According to GGA-PBEsol, HfTaMo2 [Fm-3m] has an electrical resistivity at 300 K of 10.7 μΩ·cm.